DFT results

| crystal | case | theory | remark | minimum interatomic separation R_min in a collision at 3 eV [angstrom] | minimum interatomic separation R_min in a collision at 10 eV [angstrom] | minimum interatomic separation R_min in a collision at 30 eV [angstrom] | minimum interatomic separation R_min in a collision at 100 eV [angstrom] |
|---|---|---|---|---|---|---|---|
| an isolated pair of neutral Mn and Re atoms | lowest electronic state found, head-on collision, by centre-of-mass energy | scalar-relativistic Hartree-Fock | not checked against measurements; lacks spin-orbit coupling, which matters here | 2.141 | 1.696 | 1.343 | 1.063 |